DFT results

According to r2SCAN ΔSCF on r2SCAN+rVV10 geometries, a surface Zn atom (bonded to 4 O; 1.2 Å below the adsorbate-free surface's top heavy atom; one of 2 alike) beside the adsorbed product of the step O-H* + In(acac)3 → O-In(acac)2* + Hacac on hydroxylated wurtzite ZnO(0001) with a bridging OH density of 5.6 × 10¹⁴ cm⁻² (0.92 nm⁻² coverage) (remark: its lab check passed, but had no case like this; the slab has an unscreened polarization field; the slab's own field lowers the top's lines by roughly 0.2 eV against the substrate's; the product may have lower forms) has a Zn 2p3/2 binding energy shift relative to the substrate peak of 0.30 eV and an initial-state term of ΔEB(Zn 2p3/2) relative to the substrate line of 0.19 eV.